First-principles data

Crystal	Case	Functional	Remark	Binding energy (positive if bound) relative to interstitial F 4.8 Å into the amorphous SiO2 (Fermi level at the VBM of amorphous HfO2) [eV]	Binding energy (positive if bound) relative to interstitial F 4.8 Å into the amorphous SiO2 (Fermi level at mid-gap of amorphous HfO2) [eV]
O-deficient site (V_O) with added F close to the a-HfO2/a-SiO2 interface	z = 0.3 Å into amorphous HfO2, with z = 0 at interface 1	DFT (r2SCAN)	one site in one model; a lower structure may be missing; its depth differs with its charge; not checked against measurements	2.45	3.54